Simulation summary

Calculations on Zr3TiBi2As2 (P3m1) with PBEsol yield a formation enthalpy of -0.83 eV/atom.
With PBEsol, we obtain for ordered Hf0.75Zr0.25TaN (I4mm, #107) a formation enthalpy of -1.22 eV/atom.
Calculations on Bi2GeSb2Te7 (P-3m1, #164) with LDA yield a directional harmonic mean hole mass ⟨1/m_h*⟩⁻¹ of 0.114 mₑ.
Calculations on La2ScAu (P4mm, #99) with PET-OMat-S (machine-learned potential) yield an elastic stiffness coefficient c44 of 25.03 GPa, a Voigt-Reuss-Hill Poisson ratio ν_VRH of 0.287, a polycrystalline P-wave velocity of 2.896 km/s, a transverse elastic wave velocity in the polycrystal of 1.582 km/s and an elastic Debye temperature θ_D of 172.3 K.
Calculations on NbIr4 (I4/m, #87) with LDA yield a V/N of 14.4 Å^3/atom.
Calculations on RbCaSbI6 (P312) (+1.5% biaxial strain in the (0001) plane) with PET-OMAD-S (machine-learned potential) yield a V/N of 46.8 Å^3/atom.
Calculations on IrSi2 (Pnnm, #58) with r²SCAN yield a V/N of 15.6 Å^3/atom.
Calculations on AlB4N5 (Imm2, #44) (under 12 GPa) with PBEsol yield a V/N of 6.5 Å^3/atom.
With LDA, we obtain for YCdCu (I4mm, #107) an average DOS within approximately ±0.2 eV of the Fermi level of 0.779 states/eV per atom and an average v_F of 3.966 10⁵ m/s.
Calculations on La4S2TeSeH4 (C2/m, #12) (under biaxial strain of +0.75% in the (010) plane) with SevenNet-0 (machine-learned potential) yield a V/N of 19.8 Å^3/atom.
With r²SCAN, we obtain for ordered Sr2SeBr0.5Cl1.5 (Cm, #8) (keeping the Sr4Te2BrCl3 lattice) a mean NN distance of 3.051 Å and an average of the 6 shortest interatomic distances from the Se site of 3.295 Å.
Calculations on ZrTi5 (Cmmm) with r²SCAN yield a volumetric mass density of 5.019 g/cm3, a mean NN distance of 2.774 Å, a unit-cell parameter a of 4.842 Å, a b lattice parameter of 9.297 Å, a cell length c of 4.859 Å and an average first-shell bond length around the Ti site of 3.010 Å.